Crystal; System; Theory; Energy relative to the unstrained cell [meV/atom]; Mean in-plane stress, positive in tension [GPa]
beta-zinc pyrovanadate; under biaxial strain of +1% in the (010) plane; GGA-PBEsol; 0.831; 1.400